DFT results

tetragonal intermetallic Ba2Ag4Au3In (P-4m2) / DFT-r2SCAN / zz component of the Ba electric-field-gradient tensor in its principal axis system 3.17 ×10²¹ V/m² / (V_xx − V_yy)/V_zz at the Ba site 0.84 / magnitude of e²qQ/h at the Ba site 18.1 MHz / highest pure quadrupole resonance frequency of barium 10.0 MHz / zz component of the In electric-field-gradient tensor in its principal axis system -11.7 ×10²¹ V/m² / (V_xx − V_yy)/V_zz at the In site 0.00
BaHf2F11 (Ibam) / DFT-r2SCAN / magnetisation μ_0M 0.047 T / spin polarization at E_F -100 %
V3SnC2 (P63/mmc) / DFT-r2SCAN / elastic stiffness constant C11 338 GPa / elastic stiffness constant C12 121 GPa / elastic stiffness constant C13 113 GPa / elastic stiffness constant C33 341 GPa / elastic stiffness constant C44 89.4 GPa
Pd9Pt2Bi (P4/mmm) / DFT-r2SCAN / plasma frequency 3.13 eV / rms Fermi velocity ⟨v_F²⟩^(1/2) 2.43 ×10⁵ m/s / product of resistivity and mean free path 15.2 ×10⁻¹⁶ Ω m² / minimum plasma energy ħω_p 2.56 eV / max. plasma freq. 3.38 eV / ρ × λ (best axis) 13.2 ×10⁻¹⁶ Ω m²
monoclinic sodium bismuth indium selenide (Na2BiInSe4) (P2/m) / r2SCAN + SOC / E_g (r2SCAN+SOC) 1.00 eV
hexagonal intermetallic ScNi3Zn2 (P6/mmm) / DFT-r2SCAN / interband contribution to ε_2 at 3 eV 13 / interband contribution to ε_2 at 5 eV 4.5
tetragonal chromium manganese iron nitride (Cr2MnFeN) (P4/mmm) / DFT-r2SCAN / C_abs/V of a small sphere in water (400–700 nm) 13 μm²/μm³ / C_abs/V of a small sphere in water (700–1350 nm) 5.3 μm²/μm³
C16H15F3N2S (P-1) / DFT-r2SCAN / r2SCAN E_g w/o SOC 3.48 eV
Na4MnSbO6 (P1) / r2SCAN+U / number of 3d electrons per manganese atom in filled states 4.9 / normalized first moment of the occupied Mn 3d projected density of states about the VBM -3.74 eV / number of 5s electrons per antimony atom in filled states 0.7 / normalized first moment of the occupied Sb 5s projected density of states about the VBM -8.43 eV / number of 5p electrons per antimony atom in filled states 1.1 / normalized first moment of the occupied Sb 5p projected density of states about the VBM -5.19 eV
monoclinic As1 La1 P4 (P21/m) / DFT-r2SCAN / number of 5d electrons per lanthanum atom in filled states 1.9 / normalized first moment of the occupied La 5d projected density of states about the VBM -2.78 eV / number of 4f electrons per lanthanum atom in filled states 0.2 / normalized first moment of the occupied La 4f projected density of states about the VBM -1.75 eV / number of 4s electrons per arsenic atom in filled states 1.6 / normalized first moment of the occupied As 4s projected density of states about the VBM -10.46 eV
orthorhombic francium silver zirconium selenide (FrAgZrSe3) (Cmcm) / r2SCAN+rVV10 / mean atoms-in-molecules (AIM) basin volume for Fr 39.6 Å^3 / mean atoms-in-molecules (AIM) basin volume for Ag 19.8 Å^3 / mean atoms-in-molecules (AIM) basin volume for Zr 13.9 Å^3 / mean atoms-in-molecules (AIM) basin volume for Se 32.3 Å^3
orthorhombic Ca3 Ge1 S4 (Pmm2) / DFT-r2SCAN / mean net atomic charge of Ca from Bader analysis 1.52 e / mean net atomic charge of Ge from Bader analysis 0.87 e / mean net atomic charge of S from Bader analysis -1.35 e
monoclinic lithium iron fluoride (LiFeF5) (C2/c) / r2SCAN+U / mean net atomic charge of Li from Bader analysis 0.93 e / mean net atomic charge of Fe from Bader analysis 2.26 e / mean net atomic charge of F from Bader analysis -0.64 e
tetragonal intermetallic Ta5Ga2Al (I4/mcm) / DFT-r2SCAN / volume 17 Å³/atom
ScPtGe (P63mc) / DFT-r2SCAN / volume 17 Å³/atom
orthorhombic sodium magnesium technetium nitride (NaMg2TcN4) (Pmn21) / DFT-r2SCAN / magnitude of e²qQ/h at the Mg site 3.90 MHz / highest pure quadrupole resonance frequency of magnesium 1.09 MHz / zz component of the Tc electric-field-gradient tensor in its principal axis system -5.66 ×10²¹ V/m² / (V_xx − V_yy)/V_zz at the Tc site 0.06 / magnitude of e²qQ/h at the Tc site 17.6 MHz / highest pure quadrupole resonance frequency of technetium 2.94 MHz
Ca2Pd2Au5In (P4/mbm) / DFT-r2SCAN / magnitude of e²qQ/h at the Pd site 121 MHz / highest pure quadrupole resonance frequency of palladium 34.0 MHz / zz component of the In electric-field-gradient tensor in its principal axis system -0.96 ×10²¹ V/m² / (V_xx − V_yy)/V_zz at the In site 0.00 / magnitude of e²qQ/h at the In site 18.0 MHz / highest pure quadrupole resonance frequency of indium 3.00 MHz
monoclinic Cl4 K1 Sb1 (C2/c) / r2SCAN + SOC / spin-orbit-induced spin splitting in the valence band 0.00 meV / k-linear spin-splitting coefficient of the valence band 0.00 eV Å / conduction-electron spin splitting 0.00 meV / linear spin-splitting coefficient of the conduction band 0.00 eV Å
monoclinic silver chromium zirconium sulfide (AgCrZrS4) (P21/m) / DFT-r2SCAN / m(Cr) 2.77 μ_B
triclinic Cu3 F5 O1 (P-1) / DFT-r2SCAN / number of 3d electrons per copper atom in filled states 9.0 / normalized first moment of the occupied Cu 3d projected density of states about the VBM -2.52 eV / number of 2p electrons per oxygen atom in filled states 5.0 / normalized first moment of the occupied O 2p projected density of states about the VBM -2.53 eV / number of 2p electrons per fluorine atom in filled states 5.7 / normalized first moment of the occupied F 2p projected density of states about the VBM -4.55 eV
tetragonal intermetallic Mg2Au3 (I4/mmm) / DFT-r2SCAN / number of 5d electrons per gold atom in filled states 9.8 / occupied Au 5d band centre relative to E_F -4.80 eV
orthorhombic Cl4 F1 O2 U2 (Cmmm) / r2SCAN+U / electron effective mass m_n* (density of states) 9.0 m_e / effective density of states in the conduction band at 300 K 6.8e+20 cm^-3 / energy separation to the next conduction band of the same spin 0.98 eV / hole effective mass m_h* 3.9 m_e / m*_DOS,h 8.4 m_e / valence band effective density of states N_v at 300 K 6.1e+20 cm^-3
monoclinic Co1 P1 Sb1 (P21/c) / r2SCAN + SOC / spin-orbit-induced spin splitting in the valence band 0.00 meV / k-linear spin-splitting coefficient of the valence band 0.00 eV Å / conduction-electron spin splitting 0.00 meV / linear spin-splitting coefficient of the conduction band 0.00 eV Å
YWN3 (Cmcm) / DFT-r2SCAN / G-modulus 77.3 GPa / Young's modulus of elasticity 199 GPa / Poisson's coefficient ν 0.29 / ρ 7.67 g/cm^3 / K 152 GPa / A_U 0.44